Simulation summary

r²SCAN molecular dynamics gives a lattice Hf atom given an initial recoil energy in hafnium(IV) oxide (HfO2) (baddeleyite-type P2_1/c (a < b < c, β = 99°), 7-fold coordinated by O, 192 atoms, T = 0 K, PKA direction ~3° from a bond line, directed away from the bonded atom, 16° from the direction toward a bonded neighbour, 68° from c, passing 0.6 Å from the O atom 2.1 Å ahead, one run at E_PKA = 61.6 eV) a residual Hf vacancy count of 1, a residual O vacancy count of 0.00, a number of surviving interstitials, off-site atoms and antisites of 1, a number of atoms that replaced another atom of the same element of 2 and a distance between the initial and final positions of the primary knock-on atom (PKA) of 4.6 angstrom.